{"compound": "WO₃ (001)/SrTiO₃ (100) heterostructure", "method": "r²SCAN+rVV10 with HSE06 band edges", "ΔEv (WO₃ relative to SrTiO₃) [eV]": 0.512, "ΔEc (WO₃ relative to SrTiO₃) [eV]": -1.16}
{"compound": "Cu₂SiSe₃ (010)/Ge (110) heterostructure", "method": "r²SCAN+rVV10 with HSE06 band edges", "ΔEv (Cu₂SiSe₃ relative to Ge) [eV]": -0.585, "ΔEc (Cu₂SiSe₃ relative to Ge) [eV]": 0.158}
{"compound": "CdZnTe₂ (100) [zincblende (110)]/P (010) heterostructure", "method": "r²SCAN+rVV10 with HSE06 band edges", "ΔEv (CdZnTe₂ relative to P) [eV]": -0.782, "ΔEc (CdZnTe₂ relative to P) [eV]": 0.354}
{"compound": "Li₃N (10-10)/BaSnO₃ (100) heterostructure", "method": "r²SCAN+rVV10 with HSE06 band edges", "ΔEv (Li₃N relative to BaSnO₃) [eV]": 2.33, "ΔEc (Li₃N relative to BaSnO₃) [eV]": 1.75}
{"compound": "ZnIn₂Te₄ (100)/MgF₂ (110) heterostructure", "method": "r²SCAN+rVV10 with HSE06 band edges", "ΔEv (ZnIn₂Te₄ relative to MgF₂) [eV]": 5.49, "ΔEc (ZnIn₂Te₄ relative to MgF₂) [eV]": -2.70}
{"compound": "Si (100)/SiO₂ (100) (I-42d) heterostructure, coincidence cell 3", "method": "r²SCAN+rVV10 with HSE06 band edges", "ΔEv (Si relative to SiO₂) [eV]": 4.39, "ΔEc (Si relative to SiO₂) [eV]": -2.32, "experiment": "the interface of Si with SiO2 (amorphous): conduction band offset = 3.1 eV (SiO2's edge is the higher, approximate value); the interface of SiO2 with Si: valence band offset = 4.7 eV (Si's edge is the higher, approximate; thermally grown amorphous oxide on silicon)"}
{"compound": "F-43m InP(111)A on F-43m GaAs(111)B, fit 3", "method": "r²SCAN+rVV10 with HSE06 band edges", "ΔEv (InP relative to GaAs) [eV]": -0.313, "ΔEc (InP relative to GaAs) [eV]": -0.237, "experiment": "the interface of InP with GaAs: conduction band offset = 0.43 eV (in size)"}
{"compound": "Ag₂ZnSiS₄ (010)/CuInS₂ (101) heterostructure", "method": "r²SCAN+rVV10 with HSE06 band edges", "ΔEv (Ag₂ZnSiS₄ relative to CuInS₂) [eV]": -1.03, "ΔEc (Ag₂ZnSiS₄ relative to CuInS₂) [eV]": 0.766}
{"compound": "HgCdTe₂ (100) [zincblende (110)]/Cu₃NbSe₄ (110) heterostructure", "method": "r²SCAN+rVV10 with HSE06 band edges", "ΔEv (HgCdTe₂ relative to Cu₃NbSe₄) [eV]": 0.295, "ΔEc (HgCdTe₂ relative to Cu₃NbSe₄) [eV]": -1.42}
{"compound": "Ge₄As₂Te₇ (0001)/SbI₃ (0001) heterostructure", "method": "r²SCAN+rVV10 with HSE06 band edges", "ΔEv (Ge₄As₂Te₇ relative to SbI₃) [eV]": 1.66, "ΔEc (Ge₄As₂Te₇ relative to SbI₃) [eV]": -0.361}
{"compound": "R-3m NaTmS2(10-14) on Fd-3m Si(110), fit 3", "method": "r²SCAN+rVV10 with HSE06 band edges", "remark": "4f levels left out", "ΔEv (NaTmS₂ relative to Si) [eV]": -2.02, "ΔEc (NaTmS₂ relative to Si) [eV]": 0.0276}
{"compound": "F-43m GaN(110) on F-43m InAs(110), fit 3", "method": "r²SCAN+rVV10 with HSE06 band edges", "ΔEv (GaN relative to InAs) [eV]": -1.15, "ΔEc (GaN relative to InAs) [eV]": 1.56}
{"compound": "LaTaO₄ (100)/YScO₃ (100) heterostructure", "method": "r²SCAN+rVV10 with HSE06 band edges", "ΔEv (LaTaO₄ relative to YScO₃) [eV]": -0.221, "ΔEc (LaTaO₄ relative to YScO₃) [eV]": -1.53}
{"compound": "ZnSe₂ (100)/Cu₂MgSiS₄ (110) heterostructure", "method": "r²SCAN+rVV10 with HSE06 band edges", "ΔEv (ZnSe₂ relative to Cu₂MgSiS₄) [eV]": -0.00971, "ΔEc (ZnSe₂ relative to Cu₂MgSiS₄) [eV]": -1.46}
{"compound": "Na₂O (111)/TiO₂ (101) (I4₁/amd) heterostructure", "method": "r²SCAN+rVV10 with HSE06 band edges", "ΔEv (Na₂O relative to TiO₂) [eV]": 2.21, "ΔEc (Na₂O relative to TiO₂) [eV]": 2.21}
{"compound": "BaSe₃ (101)/InSe (0001) (P-6m2) heterostructure, coincidence cell 2", "method": "r²SCAN+rVV10 with HSE06 band edges", "ΔEv (BaSe₃ relative to InSe) [eV]": 0.462, "ΔEc (BaSe₃ relative to InSe) [eV]": 1.22}
{"compound": "ScTaO₄ (010)/AgTaF₆ (001) heterostructure", "method": "r²SCAN+rVV10 with HSE06 band edges", "ΔEv (ScTaO₄ relative to AgTaF₆) [eV]": 0.813, "ΔEc (ScTaO₄ relative to AgTaF₆) [eV]": 1.41}
{"compound": "Nd₂O₂Te (103)/CdZnTe₂ (112) [zincblende (110)] heterostructure", "method": "r²SCAN+rVV10 with HSE06 band edges", "remark": "4f levels left out", "ΔEv (Nd₂O₂Te relative to CdZnTe₂) [eV]": -0.398, "ΔEc (Nd₂O₂Te relative to CdZnTe₂) [eV]": 0.245}
{"compound": "InGaSb₂ (112) [zincblende (110)]/ZnF₂ (100) heterostructure", "method": "r²SCAN+rVV10 with HSE06 band edges", "ΔEv (InGaSb₂ relative to ZnF₂) [eV]": 5.06, "ΔEc (InGaSb₂ relative to ZnF₂) [eV]": -0.985}
{"compound": "Imma Zn2SnO4(100) [spinel (110)] on F-43m TmNiSb(110)", "method": "r²SCAN+rVV10 with HSE06 band edges", "remark": "4f levels left out", "ΔEv (Zn₂SnO₄ relative to TmNiSb) [eV]": -2.87, "ΔEc (Zn₂SnO₄ relative to TmNiSb) [eV]": -0.441}
{"compound": "BaSnO₃ (110)/GaAs (110) heterostructure", "method": "r²SCAN+rVV10 with HSE06 band edges", "ΔEv (BaSnO₃ relative to GaAs) [eV]": -3.37, "ΔEc (BaSnO₃ relative to GaAs) [eV]": -2.09}
{"compound": "BeO (10-10)/BaS (100) heterostructure, coincidence cell 2", "method": "r²SCAN+rVV10 with HSE06 band edges", "ΔEv (BeO relative to BaS) [eV]": -2.34, "ΔEc (BeO relative to BaS) [eV]": 4.19}
{"compound": "DyCl₃ (010)/CuInSe₂ (110) heterostructure", "method": "r²SCAN+rVV10 with HSE06 band edges", "remark": "4f levels left out", "ΔEv (DyCl₃ relative to CuInSe₂) [eV]": -2.98, "ΔEc (DyCl₃ relative to CuInSe₂) [eV]": 1.06}
{"compound": "SrCuAs (10-10)/Rb₂HgO₂ (001) heterostructure", "method": "r²SCAN+rVV10 with HSE06 band edges", "ΔEv (SrCuAs relative to Rb₂HgO₂) [eV]": 2.70, "ΔEc (SrCuAs relative to Rb₂HgO₂) [eV]": -0.167}